moganite (silica) (space group C2/c, #15), +1% biaxial strain parallel to (010) / hybrid DFT (HSE06) / computed band-gap energy 7.69 eV; vs experiment: unstrained SiO2 (phase not stated): band gap = 9.0 eV (indirect)
tetragonal Ag3 Al4 Cu1 (space group P4/mmm, #123) / optB86b-vdW / computed band-gap energy 0.00 eV
tetragonal Au1 Pt1 Ti1 (space group I4mm, #107) / DFT-PBEsol / computed band-gap energy 0.00 eV
rhombohedral Hg1 K2 P2 Rb2 (space group R$\bar{3}$m, #166) / hybrid DFT (HSE06) / computed band-gap energy 1.48 eV
CaRu2SiP (space group I4mm), on the lattice of SrRu2SiP / mBEEF / computed band-gap energy 0.00 eV
tetragonal ordered In$_{0.4}$Al$_{0.6}$As (space group I$\bar{4}$m2, #119) / r2SCAN0 / computed band-gap energy 2.63 eV
tetragonal Ge2 Rh2 Ti1 (space group I4/mmm, #139), +3% biaxial strain parallel to (001) / hybrid DFT (HSE06) / computed band-gap energy 0.00 eV
monoclinic ordered Zr$_{0.5}$Ti$_{0.5}$VS$_4$ (space group C2/m, #12) / PBEsol+SOC / computed band-gap energy 0.00 eV